Simulation summary

Sr4Sn2Si3Ge (space group No. 8)
functional: r2SCAN meta-GGA
D(E) averaged from about 0.4 eV below to about 0.4 eV above E_F: 0.348 states/eV per atom
Γ-point frequency of the computational cell's topmost phonon branch: 412.3 cm^-1
mixing enthalpy with respect to Cmmm Sr2SnGe2 and Cmmm Sr2SnSi2: 0.310 meV atom⁻¹

SbTe2Se3 (space group No. 6)
functional: DFT-LDA
D(E) averaged from about 0.4 eV below to about 0.4 eV above E_F: 0.453 states/eV per atom
Γ-point frequency of the computational cell's topmost phonon branch: 177.5 cm^-1

GaB2N2As (space group No. 156), in the unit cell of GaB2N2P
functional: r²SCAN+rVV10
D(E) averaged from about 0.4 eV below to about 0.4 eV above E_F: 0.110 states/eV per atom

SnWPt2S4Se4 (space group No. 12)
functional: r2SCAN meta-GGA
D(E) averaged from about 0.4 eV below to about 0.4 eV above E_F: 0.276 states/eV per atom